Crystal; Symmetry; Method; Result
As3 Ba1 Cu1 Hf1; Cmcm; r2SCAN meta-GGA; DOS(EF) (with SOC) 0.17 per eV per atom
Pd6 W1 Zn1; P4/mmm; r2SCAN meta-GGA; DOS(EF) (with SOC) 0.34 per eV per atom
La5Au4In; P4/mmm; r2SCAN meta-GGA; DOS(EF) (with SOC) 0.70 per eV per atom
ordered In4.5Ga0.5Bi; P4/mmm; r2SCAN meta-GGA; DOS(EF) (with SOC) 0.43 per eV per atom
Cu1 Ir1 Ni2 O6; R3; r2SCAN+U; DOS(EF) (with SOC) 0.22 per eV per atom
BaIrAuSb2; P4/nmm; r2SCAN+rVV10; DOS(EF) (with SOC) 0.36 per eV per atom
Mn2 Se6 Tl3 V1; C2/m; r2SCAN meta-GGA; DOS(EF) (with SOC) 0.38 per eV per atom
Te8 V5; P-3m1; r2SCAN+rVV10; DOS(EF) (with SOC) 0.71 per eV per atom
LaPtCuGa2; P4/nmm; r2SCAN meta-GGA; DOS(EF) (with SOC) 0.59 per eV per atom
Au2 Pt1 Zn1; P4/mmm; r2SCAN meta-GGA; DOS(EF) (with SOC) 0.17 per eV per atom
Fe1 Hf2 Ru1; P4/mmm; r2SCAN meta-GGA; "DOS(EF) (with SOC) 0.28 per eV per atom; atomisation energy per atom including spin-orbit effects 6.19 eV/atom"
Sc6Rh2Sn; Immm; r2SCAN meta-GGA; DOS(EF) (with SOC) 0.74 per eV per atom
La2Pt3Al4Sn; P-4m2; r2SCAN meta-GGA; DOS(EF) (with SOC) 0.58 per eV per atom
Cr1 W8; I4/mmm; r2SCAN meta-GGA; "DOS(EF) (with SOC) 0.36 per eV per atom; atomisation energy per atom including spin-orbit effects 7.07 eV/atom"
Au2 Ir1 Sc8; C2/m; r2SCAN meta-GGA; DOS(EF) (with SOC) 0.37 per eV per atom
Au1 Ge4 La2 Zn3; P-4m2; r2SCAN meta-GGA; DOS(EF) (with SOC) 0.19 per eV per atom